First-principles data

Task: estimate the r²SCAN result for HgSnS3 (P21/m).
Answer: density 5.66 g/cm³, energy above competing phases 41 meV/atom and cohesive energy 2.87 eV/atom

Task: estimate the r²SCAN result for the (100) surface of MgCoNi (Imma).
Answer: surface energy 1.97 J/m2

Q: What does Meep, on r2SCAN give for LuPtAu2 (Pmmn)?
A: The wire grid's extinction ratio at 365 nm is 28.5 dB and the wire grid's transmittance at 365 nm is 66 %.

Task: estimate the Boltzmann equation in PET-MAD, on a structure that the potential relaxed and DFT didn't result for Ca4Al6O13 (I-43m) (temperature: 300).
Answer: mean lattice thermal conductivity at 300 K by the Boltzmann equation in a learned potential 5.10 W/(m K), lattice thermal conductivity in its best direction at 300 K by the Boltzmann equation in a learned potential 5.10 W/(m K), lattice thermal conductivity in its worst direction at 300 K by the Boltzmann equation in a learned potential 5.10 W/(m K), ratio of the best direction's lattice thermal conductivity to the worst's at 300 K by the Boltzmann equation in a learned potential 1.00, mean lattice thermal conductivity with one isotope of each element at 300 K by the Boltzmann equation in a learned potential 5.11 W/(m K) and mean width of the phonons, as a share of their frequency, at 300 K by the Boltzmann equation in a learned potential 1.65 %

Q: What does r²SCAN give for Mg6NiRh5 (Immm)?
A: The bulk modulus is 123 GPa.

Task: estimate the r2SCAN+rVV10 result for ZnGaAsS (R3m).
Answer: change of the mean refractive index with pressure -9.89 10⁻³ per GPa, largest stress-optic coefficient 18.54 per TPa, largest acousto-optic figure of merit for longitudinal sound 21.04 10⁻¹⁵ s³/kg and largest Brillouin figure n⁷p²/ρv 173 10⁻⁹ m² s/kg

Task: estimate the the Boltzmann equation for a metal (r2SCAN, scaled by Ziman's formula, with PBEsol's spin-orbit correction) result for pyrite-type platinum dibismuthide.
Answer: phonon-limited resistivity at 77 K by Ziman's formula in r2SCAN, with any correction for spin-orbit coupling 7.61 μΩ cm

Task: estimate the r²SCAN result for the (121) surface of Mn2Ga3 (P4/m).
Answer: surface energy 0.89 J/m2

Task: estimate the r2SCAN+rVV10 result for wurtzite indium(III) arsenide (P6_3mc).
Answer: magnetic moment 0.00 μB/atom

Q: What does LDA give for SrCa2Zn4 (Immm)?
A: The magnetic moment is 0.00 μB/atom.

Q: What does r²SCAN give for TaGa (Pnma)?
A: The theoretical band gap is 0.00 eV.

Q: What does the Boltzmann equation for a metal (on r2SCAN's electron-phonon coupling, with PBEsol's spin-orbit correction) give for YPt2In (P6_3/mmc)?
A: The mean free path of electrons at 300 K in r2SCAN, with any correction for spin-orbit coupling is 6.2 nm, the phonon-limited resistivity at 300 K in r2SCAN, with any correction for spin-orbit coupling is 27.70 μΩ cm, the resistivity at 300 K of a square wire 8 nm wide in r2SCAN, with any correction for spin-orbit coupling is 38.8 μΩ cm, the Drude lifetime of the electrons at 300 K in r2SCAN, with any correction for spin-orbit coupling is 9.0 fs, the ratio of the highest to the lowest resistivity by direction is 1.49 and the phonon-limited resistivity at 300 K along the best direction is 24.68 μΩ cm.